First-principles data

Within rev-vdW-DF2, CNC(CH3)NC on the (111) surface of rhodium is found to have a shortest adsorbate-to-substrate C–Rh bond distance of 2.01 Å, a length of the longest C-N bond within the adsorbed species of 1.34 Å, a C–C bond length in the adsorbate of 1.49 Å and a length of the C–H bond in the adsorbed state of 1.10 Å.